Computed values

Calculations on mobile electrons in beta-VAg₃O₄ with r2SCAN + SOC (remark: The undoped crystal's own electrons and holes change the coefficient by 10 μV/K or more up to 10¹⁸ per cm³ at 900 K, and the second set's often at heavier doping and lower temperature too. Those values hang on the gap, and on giving electrons and holes the same relaxation time. r2SCAN usually makes a gap too narrow. HSE06 gives these bands a gap of 1.98 eV) yield a thermoelectric power at 900 K and a carrier density of 1e+18 cm⁻³ of -395 uV/K, a thermoelectric power at 900 K and a carrier density of 1e+19 cm⁻³ of -380 uV/K, a thermoelectric power at 900 K and a carrier density of 1e+20 cm⁻³ of -199 uV/K and a thermoelectric power at 900 K and a carrier density of 1e+21 cm⁻³ of -62 uV/K.

Calculations on p-type transport in Cu₂BaSiS₄ (I222) with r2SCAN + SOC yield a thermoelectric power at 900 K and a carrier density of 1e+18 cm⁻³ of 587 uV/K, a thermoelectric power at 900 K and a carrier density of 1e+19 cm⁻³ of 390 uV/K, a thermoelectric power at 900 K and a carrier density of 1e+20 cm⁻³ of 202 uV/K and a thermoelectric power at 900 K and a carrier density of 1e+21 cm⁻³ of 64 uV/K.

Calculations on p-type transport in Cr₂AgYO₈ (I4̄) with HSE06 + SOC (remark: The holes are so heavy that they may hop rather than move in bands, which the calculation assumes) yield a thermoelectric power at 900 K and a carrier density of 1e+18 cm⁻³ of 842 uV/K, a thermoelectric power at 900 K and a carrier density of 1e+19 cm⁻³ of 643 uV/K, a thermoelectric power at 900 K and a carrier density of 1e+20 cm⁻³ of 445 uV/K and a thermoelectric power at 900 K and a carrier density of 1e+21 cm⁻³ of 247 uV/K.

Calculations on p-type transport in RbSH (P2₁/m) with HSE06 + SOC yield a thermoelectric power at 900 K and a carrier density of 1e+18 cm⁻³ of 787 uV/K, a thermoelectric power at 900 K and a carrier density of 1e+19 cm⁻³ of 588 uV/K, a thermoelectric power at 900 K and a carrier density of 1e+20 cm⁻³ of 392 uV/K and a thermoelectric power at 900 K and a carrier density of 1e+21 cm⁻³ of 210 uV/K.